DFT results

Formula & Symmetry & Case & Method & Remark & Result \\
\hline
SrRuCuZn & R3m & - & PET-OMat-S (machine-learned potential) & - & arithmetic mean of the Voigt and Reuss shear moduli 24.28 GPa; Hill Young's modulus EH 63.65 GPa; elastic tensor component C11 129.2 GPa; elastic tensor component C12 59.50 GPa; elastic tensor component C13 17.31 GPa; elastic tensor component C33 84.62 GPa \\
ordered MgTe0.2Se0.8 & Immm & under biaxial strain of +2% in the (100) plane & vdW-DF & doubtful & CBM effective mass 0.29 m_e \\
Fe3SnSe2 & P6_3/mmc & using the Fe3SnTe2 cell parameters & HSE & - & DOS within ~0.4 eV of EF 0.205 states/eV per atom; spin polarisation near the Fermi level -19.55 %; maximum atom-resolved spin moment 3.268 Bohr magnetons \\
elpasolite Cs2NaYbCl6 & - & under biaxial strain of +2.4% in the (001) plane & TASK & - & CBM effective mass 1.71 m_e \\